First-principles data

With LAK, we obtain for a 2D sheet of B2NP (uniaxial strain ε_xx = -0.8%, x ∥ shortest lattice vector) (remark: doubtful: the differences between the cells may be largely numerical noise or rounding) an electron band mass of 0.60 m0.